Calculated properties

Q: What does r²SCAN+rVV10 give for the reaction Cl* → Cl(g) (desorption of a radical) at a surface In atom on otherwise unpassivated InSb(110) surface (one Sb neighbor left uncapped, A_cell = 1.80 nm²)?
A: The length of the In-Cl bond to be cleaved, before cleavage is 2.42 angstrom.